the gas-phase protolysis Sn(N(CH3)2)4 + N2H4 → Sn(N(CH3)2)3(NH2NH) + HN(CH3)2
functional: ωB97X-D3(BJ)
Sn-N distance (reacting bond in the first reactant): 2.01 Å
Sn-N Mayer bond order (reacting bond in the first reactant): 0.87
Hirshfeld charge on the Sn in the first reactant: 0.66 e
H-N distance (reacting bond in the second reactant): 1.02 Å
H-N Mayer bond order (reacting bond in the second reactant): 0.99

formation of Sn(N(CH3)2)3(SiH3) and SiH3N(CH3)2 from Sn(N(CH3)2)4 and Si2H6 in the gas phase
functional: ωB97X-D3(BJ)
Sn-N distance (reacting bond in the first reactant): 2.01 Å
Sn-N Mayer bond order (reacting bond in the first reactant): 0.87
Hirshfeld charge on the Sn in the first reactant: 0.66 e
Si-Si distance (reacting bond in the second reactant): 2.33 Å
Si-Si Mayer bond order (reacting bond in the second reactant): 0.95
Hirshfeld charge on the Si at the reaction site in the second reactant: 0.2 e